With DFT (r2SCAN), we obtain for the B(Ga) defect in wurtzite gallium nitride (charge +1, C3v symmetry, local vibrational mode: the highest of 6, 2-fold degenerate) a fraction of the mode's kinetic energy localized on the defect's B atom of 0.67, a fraction of the mode's kinetic energy on an N atom 1.53 Å from the defect's B (larger fraction of 2 such atoms) of 0.10, a proportion of the vibrational mode's kinetic energy carried by an N neighbour 1.53 Å away from the B of the defect (lesser share of 2 such neighbours) of 0.10 and a fraction of the mode's kinetic energy on one N atom 1.54 Å from the defect B atom of 0.08.